Computed values

HSE06 on r²SCAN geometries gives an O atom (bonded to 1 Ga and 3 Zn; 3.56 Å from the defect) at interstitial H (charge +1; as a hydroxyl; nearest metals Zn at 2.3 Å, Zn at 2.3 Å, Zn at 2.5 Å, Zn at 2.6 Å and Zn at 2.6 Å) in amorphous Ga-Zn oxide (Ga:Zn = 1:5) (remark: such values missed their lab check; a learned potential made the glass; the sign means little, as η is near 1) an oxygen-17 quadrupolar coupling C_Q of -2.61 MHz.